Calculated properties

We ran transition-state theory on rev-vdW-DF2//r²SCAN+rVV10 (no better than guessing on published processes) on the initial uptake of SnCl4 with no inhibitor on (2×1)-reconstructed Si(100) with each dimer atom capped by a single Cl compared with amorphous SiO2 bearing 4.1 OH/nm² (precursor at 10 Pa) (remark: this method missed its lab check on sticking probabilities; first steps on ideal surfaces, not a film's selectivity; one patch of a glass that a learned potential made; the limits are for a further step that takes 1 s or no time; the slab has a lower form; this approach missed its lab check on selectivity; uptake on Cl-terminated Si is rough; uptake on SiO2 may be too low) and found that its lower limit of the log10 uptake rate ratio (Cl-terminated Si/SiO2) at 250 °C is -22.5, its lower limit of the log10 uptake rate ratio (Cl-terminated Si/SiO2) at 400 °C is -20.2, its lower limit of the log10 uptake rate ratio (Cl-terminated Si/SiO2) at 550 °C is -18.7, its upper limit on the base-10 logarithm of the ratio of precursor uptake rates on chlorine-passivated silicon versus SiO2 at 250 °C is -13.1, its upper limit on the base-10 logarithm of the ratio of precursor uptake rates on chlorine-passivated silicon versus SiO2 at 400 °C is -9.9 and its upper limit on the base-10 logarithm of the ratio of precursor uptake rates on chlorine-passivated silicon versus SiO2 at 550 °C is -7.9.